Calculated properties

Compound & Symmetry & Case & Theory & Remark & Calculated widest gap near the Fermi level [eV] & Net spin moment of the cell [μB] \\
\hline
Ag$_{2}$ZnSiTe$_{4}$ & I$\bar{4}$2m & substitutional Sb impurity at the Si site, 1-in-5 replacement & HSE & doubtful & 0.592 & 1 \\